Formula & Symmetry & Method & Result \\
\hline
Ta$_4$TiC$_5$ & I4/m & DFT (LDA) & inverse absorption coefficient α⁻¹ at 30.4 nm from time-dependent density functional theory 5.9 nm; inverse absorption coefficient α⁻¹ at 58.4 nm from time-dependent density functional theory 6.1 nm; TDDFT reflectance at 30.4 nm 3.95 %; TDDFT reflectance at 58.4 nm 35.3 % \\
LiICl$_6$ & R$\bar{3}$ & DFT (LDA) & inverse absorption coefficient α⁻¹ at 30.4 nm from time-dependent density functional theory 310.4 nm; inverse absorption coefficient α⁻¹ at 58.4 nm from time-dependent density functional theory 11.3 nm; TDDFT reflectance at 30.4 nm 0.29 %; TDDFT reflectance at 58.4 nm 9.9 %; attenuation length at λ = 30.4 nm normalized to its value at λ = 58.4 nm 27.6 \\
Na2ThCl6 & P-31m & DFT (LDA) & inverse absorption coefficient α⁻¹ at 30.4 nm from time-dependent density functional theory 73.2 nm; inverse absorption coefficient α⁻¹ at 58.4 nm from time-dependent density functional theory 13.8 nm; TDDFT reflectance at 30.4 nm 0.30 %; TDDFT reflectance at 58.4 nm 3.9 %; attenuation length at λ = 30.4 nm normalized to its value at λ = 58.4 nm 5.3 \\
willemite-II Si$_3$N$_4$ & - & DFT (r2SCAN) & inverse absorption coefficient α⁻¹ at 30.4 nm from time-dependent density functional theory 28.7 nm; inverse absorption coefficient α⁻¹ at 58.4 nm from time-dependent density functional theory 5.9 nm; TDDFT reflectance at 30.4 nm 1.06 %; TDDFT reflectance at 58.4 nm 38.5 % \\
AlOs$_2$Si & P4/mmm & DFT (LDA) & inverse absorption coefficient α⁻¹ at 30.4 nm from time-dependent density functional theory 29.8 nm; inverse absorption coefficient α⁻¹ at 58.4 nm from time-dependent density functional theory 7.1 nm; TDDFT reflectance at 30.4 nm 0.98 %; TDDFT reflectance at 58.4 nm 35.0 % \\
Rh$_3$ThB & Pm$\bar{3}$m & DFT (r2SCAN) & inverse absorption coefficient α⁻¹ at 30.4 nm from time-dependent density functional theory 15.0 nm; inverse absorption coefficient α⁻¹ at 58.4 nm from time-dependent density functional theory 5.4 nm; TDDFT reflectance at 30.4 nm 2.22 %; TDDFT reflectance at 58.4 nm 16.4 % \\
Al$_2$EuLa$_2$O$_7$ & I4/mmm & DFT (LDA) & inverse absorption coefficient α⁻¹ at 30.4 nm from time-dependent density functional theory 19.8 nm; inverse absorption coefficient α⁻¹ at 58.4 nm from time-dependent density functional theory 8.1 nm; TDDFT reflectance at 30.4 nm 1.96 %; TDDFT reflectance at 58.4 nm 7.3 % \\
MoC & I4$_1$md & DFT (LDA) & inverse absorption coefficient α⁻¹ at 30.4 nm from time-dependent density functional theory 9.6 nm; inverse absorption coefficient α⁻¹ at 58.4 nm from time-dependent density functional theory 5.0 nm; TDDFT reflectance at 30.4 nm 1.65 %; TDDFT reflectance at 58.4 nm 33.1 % \\
Mo$_2$LiB$_6$ & P6/mmm & DFT (r2SCAN) & inverse absorption coefficient α⁻¹ at 30.4 nm from time-dependent density functional theory 15.8 nm; inverse absorption coefficient α⁻¹ at 58.4 nm from time-dependent density functional theory 7.2 nm; TDDFT reflectance at 30.4 nm 1.06 %; TDDFT reflectance at 58.4 nm 36.0 % \\
AlTc$_3$MoB$_4$ & Pmm2 & DFT (LDA) & inverse absorption coefficient α⁻¹ at 30.4 nm from time-dependent density functional theory 13.7 nm; inverse absorption coefficient α⁻¹ at 58.4 nm from time-dependent density functional theory 6.2 nm; TDDFT reflectance at 30.4 nm 0.87 %; TDDFT reflectance at 58.4 nm 32.5 % \\
MgCl$_2$ & Pnma & DFT (LDA) & inverse absorption coefficient α⁻¹ at 30.4 nm from time-dependent density functional theory 351.8 nm; inverse absorption coefficient α⁻¹ at 58.4 nm from time-dependent density functional theory 12.2 nm; TDDFT reflectance at 58.4 nm 9.3 %; attenuation length at λ = 30.4 nm normalized to its value at λ = 58.4 nm 28.9 \\
AlBeRe$_3$Si$_4$ & P4/nmm & DFT (LDA) & inverse absorption coefficient α⁻¹ at 30.4 nm from time-dependent density functional theory 69.2 nm; inverse absorption coefficient α⁻¹ at 58.4 nm from time-dependent density functional theory 10.9 nm; TDDFT reflectance at 30.4 nm 0.34 %; TDDFT reflectance at 58.4 nm 43.9 % \\
Cs2SeCl6 & Fm-3m & DFT (LDA) & inverse absorption coefficient α⁻¹ at 30.4 nm from time-dependent density functional theory 166.5 nm; inverse absorption coefficient α⁻¹ at 58.4 nm from time-dependent density functional theory 10.3 nm; TDDFT reflectance at 30.4 nm 0.40 %; TDDFT reflectance at 58.4 nm 14.1 %; attenuation length at λ = 30.4 nm normalized to its value at λ = 58.4 nm 16.2 \\
Al$_2$MgSiO$_6$ & R3 & DFT (LDA) & inverse absorption coefficient α⁻¹ at 30.4 nm from time-dependent density functional theory 22.5 nm; inverse absorption coefficient α⁻¹ at 58.4 nm from time-dependent density functional theory 5.5 nm; TDDFT reflectance at 30.4 nm 1.02 %; TDDFT reflectance at 58.4 nm 28.0 % \\
VMoB2 & Amm2 & DFT (LDA) & inverse absorption coefficient α⁻¹ at 30.4 nm from time-dependent density functional theory 11.2 nm; inverse absorption coefficient α⁻¹ at 58.4 nm from time-dependent density functional theory 6.4 nm; TDDFT reflectance at 30.4 nm 1.25 %; TDDFT reflectance at 58.4 nm 35.7 % \\
MoB$_2$ & P6$_3$/mmc & DFT (LDA) & inverse absorption coefficient α⁻¹ at 30.4 nm from time-dependent density functional theory 10.6 nm; inverse absorption coefficient α⁻¹ at 58.4 nm from time-dependent density functional theory 7.0 nm; TDDFT reflectance at 30.4 nm 1.77 %; TDDFT reflectance at 58.4 nm 35.4 % \\